Hg5SeTe4 (Imm2)
functional: Stillinger-Weber (force field)
G_VRH: 14.96 GPa
VRH Young's modulus: 40.29 GPa
Poisson's ratio (Hill): 0.347
longitudinal wave speed c_L in a polycrystal: 2.799 km s⁻¹
polycrystalline transverse sound velocity: 1.357 km s⁻¹
Θ_D (elastic): 142.2 K

Cu2GeSe3 (Cmc21)
functional: PET-MAD-S 1.6 (machine-learned potential)
G_VRH: 25.38 GPa
VRH Young's modulus: 67.11 GPa
ΔE relative to Imm2: 8.82 meV/atom
Poisson's ratio (Hill): 0.322
longitudinal wave speed c_L in a polycrystal: 4.160 km s⁻¹
polycrystalline transverse sound velocity: 2.131 km s⁻¹
measured: Cu2GeSe3 (Imm2): transverse speed of sound = 2.41 km/s (298 K, ultrasonic); Cu2GeSe3 (high-temperature cubic, F-43m): longitudinal speed of sound = 4.02 km/s (polycrystal, ultrasonic)

Li2GeSSe2 (Cmc21)
functional: PBEsol
G_VRH: 11.57 GPa
VRH Young's modulus: 30.98 GPa
Poisson's ratio (Hill): 0.339
longitudinal wave speed c_L in a polycrystal: 3.717 km s⁻¹
polycrystalline transverse sound velocity: 1.834 km s⁻¹

K2Li2SSe (P4mm)
functional: PBEsol
G_VRH: 17.68 GPa
VRH Young's modulus: 43.97 GPa
C11: 57.83 GPa
C12: 10.72 GPa
C13: 19.30 GPa

trigonal CsGeO6I (P312)
functional: PBEsol
G_VRH: 26.87 GPa
VRH Young's modulus: 69.80 GPa
C11: 160.5 GPa
C12: 70.69 GPa
C13: 18.32 GPa

rhombohedral Pb2Ge3 (R3m)
functional: PET-OMAD-S (machine-learned potential)
G_VRH: 17.34 GPa
VRH Young's modulus: 45.89 GPa
C11: 70.63 GPa
C12: 32.57 GPa
C13: 25.89 GPa
C33: 80.31 GPa

monoclinic ordered Sn0.625Si0.375 (Pm)
functional: MACE-MPA-0 (machine-learned potential)
G_VRH: 22.44 GPa
VRH Young's modulus: 59.53 GPa
Poisson's ratio (Hill): 0.326
empirical Vickers hardness estimate: 3.389 GPa
longitudinal wave speed c_L in a polycrystal: 4.245 km s⁻¹
polycrystalline transverse sound velocity: 2.155 km s⁻¹

B2Ga2Al3Sb7 (R3m)
functional: PBEsol
G_VRH: 33.22 GPa
VRH Young's modulus: 84.17 GPa
C11: 102.2 GPa
C12: 37.45 GPa
C13: 32.53 GPa
C33: 134.6 GPa

cotunnite-type CaH2 (Pnma)
functional: PBEsol
G_VRH: 35.02 GPa
VRH Young's modulus: 85.23 GPa
Poisson's ratio (Hill): 0.217
longitudinal wave speed c_L in a polycrystal: 6.892 km s⁻¹
polycrystalline transverse sound velocity: 4.144 km s⁻¹

monoclinic La3Na3S3Te2Se (Cm)
functional: SevenNet-0 (machine-learned potential)
G_VRH: 14.47 GPa
VRH Young's modulus: 37.45 GPa
Poisson's ratio (Hill): 0.294
longitudinal wave speed c_L in a polycrystal: 3.406 km s⁻¹
polycrystalline transverse sound velocity: 1.839 km s⁻¹
Θ_D (elastic): 197.5 K

monoclinic Al4TaTi3 (C2)
functional: MACE-MPA-0 (machine-learned potential)
G_VRH: 70.81 GPa
VRH Young's modulus: 180.8 GPa
Poisson's ratio (Hill): 0.277
longitudinal wave speed c_L in a polycrystal: 6.449 km s⁻¹
polycrystalline transverse sound velocity: 3.584 km s⁻¹
Θ_D (elastic): 468.9 K

monoclinic ordered Ti2Mg0.25Cd0.75 (C2/m)
functional: r²SCAN
G_VRH: 38.80 GPa
VRH Young's modulus: 102.2 GPa
highest Gamma-point phonon wavenumber of the calculated cell: 303.7 cm-1
mixing enthalpy with respect to I4/mmm Ti2Mg and I4/mmm Ti2Cd: -9.805 meV/atom
Poisson's ratio (Hill): 0.317
longitudinal wave speed c_L in a polycrystal: 5.061 km s⁻¹